Computed values

ordered PtS₁.₅Se₀.₅ (Cm, monoclinic)
functional: r²SCAN-L
remark: doubtful: it includes the strain energy of another functional's geometry
energy of formation: -0.41 eV per atom

Ga₆VTi₅ (Immm, orthorhombic), neutral Ga on the Ti site (site 2 of 3), supercell size: 36 atoms, reference: pure elements
functional: HSE06
remark: doubtful: it includes the strain energy of another functional's geometry
defect formation energy: 1.11 eV

NaP, (001) surface slab, ≈10-Å-thick layer
functional: vdW-DF
ionization potential: 2.45 eV

γ-PdCl₂ (P2₁/c, monoclinic), 2D sheet, 1-layer-thick film
functional: rev-vdW-DF2
electron affinity: 5.71 eV